DFT results

Within HSE06 hybrid DFT, CdMg3Te6Zn2 (space group P31m) (remark: doubtful: it includes the strain energy of another functional's geometry) is found to have a MgZnTe2–MgCdTe2 mixing energy (P3m1 endmembers as reference) of -2.828 meV atom⁻¹.